Calculated properties

We ran LAK on r2SCAN geometries on a Zn atom (bonded to 4 O at 1.91 to 2.01 Å) in a-InGaZnO (In:Ga:Zn = 1:3:6) (defect-free, melt-quenched sample 6) (remark: such values missed their lab check; a learned potential made the glass) and found that its quadrupole coupling C_Q of ⁶⁷Zn is 13.9 MHz.
When a Zn atom (bonded to 4 O at 1.95 to 2.01 Å) in non-crystalline In-Zn oxide of metal composition In:Zn = 1:2 (defect-free, melt-quenched sample 6) is calculated with LAK on r2SCAN geometries (remark: such values missed their lab check; a learned potential made the glass; the sign means little, as η is near 1), the quadrupole coupling C_Q of ⁶⁷Zn is 6.1 MHz.